Calculations on BaO₃Sm₂ (P3̄m1) with MACE-MPA-0 (machine-learned potential) yield an elastic constant C44 of 56.05 GPa, a Poisson's ratio (Hill average) of 0.284, a longitudinal speed of sound in a polycrystal of 4.684 km/s, a transverse speed of sound in a polycrystal of 2.571 km/s and an elastic Debye temperature of 332.0 K.
With PET-OMat-S (machine-learned potential), we obtain for AgCu₂Ir₃Sc₆ (Immm) a volume of 17.4 Å³/atom.